Calculated properties

formula; symmetry; case; functional; remark; workfunction [eV]; observed
Au6CuSn12(10-11) surface; #148; 7.7 Å thick; HSE06; -; 4.22; -
In3Se4; C2/m; (010) surface, 9.9 Å film; r2SCAN; -; 4.66; -
Ti4C2SSe(11-20) surface; #187; 8.0 Å thick; HSE06; -; 3.85; -
C40 TaSi2(11-20) surface; -; 5.6 Å thick; HSEsol; -; 4.21; TaSi2 (P6222): work function = 4.71 eV (298 K)
Rh2CoSn; I4/mmm; (100) surface, 4.0 Å film; PBEsol; -; 4.73; -
Zr4Se3Te5; #6; sheet, 1-layer slab; LDA; -; 5.13; -
MnIr4(110) surface; #87; 8.5 Å thick; r2SCAN; not the ground state; 5.20; -
Sc3Pt2; -; (10-10) film, about 12 Å thick, with palladium in place of the outermost platinum; HSE06; -; 3.74; -